{"formula": "a-SiO2 terminated by OH at an areal density of 4.1 nm⁻²", "case": "band of the Mo-Cl stretch of Cl bonded to Mo (mixed with the Mo-O stretch of OH bonded to Mo and Si; 2 modes per cell) at the reacting site before the step O-H* + O-MoCl4* → (O)2MoCl3* + HCl (earlier: MoCl5 binds at O-H and loses Cl as HCl), 1.5 nm² cell", "xc": "GGA-PBEsol", "remark": "such values missed their lab check in r2SCAN+rVV10; one small patch, and a learned potential made the glass; less sure, as it couples to atoms that were held", "harmonic wavenumber (intensity-weighted mean) [cm-1]": 429}